Calculated properties

r2SCAN+rVV10//rev-vdW-DF2 run on solid Al(tmeda)H3, chain polymer in P21/c, Z(primitive) = 4 (remark: the same calculation in rev-vdW-DF2 missed its lab check on differences between like compounds; melting and decomposition are ignored) finished: log10 VP (Pa, 25 °C) = -4.1, log10 VP (Pa, 75 °C) = -1.1, log10 VP (Pa, 125 °C) = 1.1, log10 VP (Pa, 175 °C) = 2.8, T_sub at a vapor pressure of 1 Torr = 426 K
r2SCAN-D4//rev-vdW-DF2 run on solid Rh(cod)(C5H5), molecular crystal, sp. gr. P21/c, Z(primitive) = 4, assumed isotypic with the Co analogue (remark: the same calculation in rev-vdW-DF2 missed its lab check on differences between like compounds; melting and decomposition are ignored; this method overstates metal-organics' vapor pressures, on average over tenfold; a very soft mode may overstate the entropy and pressure) finished: log10 VP (Pa, 25 °C) = -0.1, log10 VP (Pa, 50 °C) = 1.1, log10 VP (Pa, 100 °C) = 3.1, log10 VP (Pa, 150 °C) = 4.6, T_sub at a vapor pressure of 1 Torr = 346 K
PBE0-D4//rev-vdW-DF2 run on Ru3(CO)12 as a crystalline solid, P21/c molecular crystal with 4 formula units in the primitive unit cell (remark: the same calculation in rev-vdW-DF2 missed its lab check on differences between like compounds; melting and decomposition are ignored; this method overstates metal-organics' vapor pressures, on average over tenfold) finished: log10 VP (Pa, 0 °C) = -2.6, log10 VP (Pa, 25 °C) = -0.8, log10 VP (Pa, 50 °C) = 0.7, log10 VP (Pa, 100 °C) = 3.2, T_sub at a vapor pressure of 1 Torr = 350 K
r2SCAN-D4//rev-vdW-DF2 run on solid Zr(C6H10NO2)2(OtBu)2 (C6H10NO2 has SMILES CC([O-])=CC(=O)N(C)C), molecular crystal, sp. gr. C2/c, Z(primitive) = 2, assumed isotypic with the Ti analogue (remark: the same calculation in rev-vdW-DF2 missed its lab check on differences between like compounds; melting and decomposition are ignored; this method overstates metal-organics' vapor pressures, on average over tenfold) finished: log10 VP (Pa, 25 °C) = -2.3, log10 VP (Pa, 75 °C) = 1.2, log10 VP (Pa, 125 °C) = 3.7, log10 VP (Pa, 175 °C) = 5.7, T_sub at a vapor pressure of 1 Torr = 365 K
r2SCAN+rVV10//rev-vdW-DF2 run on solid Al2(C6H11O)2Cl4 (C6H11O has SMILES [O-]C1CCCCC1), molecular crystal in the P-1 structure, primitive cell of 1 formula unit (remark: the same calculation in rev-vdW-DF2 missed its lab check on differences between like compounds; melting and decomposition are ignored) finished: log10 VP (Pa, 25 °C) = -6.8, log10 VP (Pa, 150 °C) = 0.5, log10 VP (Pa, 200 °C) = 2.3, log10 VP (Pa, 250 °C) = 3.7, T_sub at a vapor pressure of 1 Torr = 468 K
rev-vdW-DF2 run on solid Hf(C4H9Se)2(C5H5)2 (C4H9Se has SMILES CC(C)(C)[Se-]), molecular crystal, space group P41212, 4 formula units per primitive cell, hypothetical packing copied from the Zr analogue (remark: this method missed its lab check on differences between like compounds; melting and decomposition are ignored; this method overstates metal-organics' vapor pressures, on average over tenfold; this functional's sublimation energies depend on the pseudopotentials) finished: log10 VP (Pa, 25 °C) = -6.4, log10 VP (Pa, 150 °C) = 0.6, log10 VP (Pa, 200 °C) = 2.3, log10 VP (Pa, 250 °C) = 3.7, T_sub at a vapor pressure of 1 Torr = 467 K
r2SCAN-D4//rev-vdW-DF2 run on solid Zr(C8H16NO)4 (C8H16NO has SMILES CC(C)N=C([O-])C(C)(C)C), molecular crystal, space group Cc, 2 formula units per primitive cell (remark: the same calculation in rev-vdW-DF2 missed its lab check on differences between like compounds; melting and decomposition are ignored; this method overstates metal-organics' vapor pressures, on average over tenfold) finished: log10 VP (Pa, 25 °C) = -4.8, log10 VP (Pa, 200 °C) = 3.7, log10 VP (Pa, 250 °C) = 5.1, log10 VP (Pa, 300 °C) = 6.2, T_sub at a vapor pressure of 1 Torr = 426 K
r2SCAN+rVV10//rev-vdW-DF2 run on Ga(C4H10O)Cl3 crystal (C4H10O: SMILES CCOCC), molecular crystal, sp. gr. P21/c, Z(primitive) = 4, assumed isotypic with the Al analogue (remark: the same calculation in rev-vdW-DF2 missed its lab check on differences between like compounds; melting and decomposition are ignored) finished: log10 VP (Pa, 25 °C) = -0.3, log10 VP (Pa, 75 °C) = 2.0, log10 VP (Pa, 125 °C) = 3.7, T_sub at a vapor pressure of 1 Torr = 351 K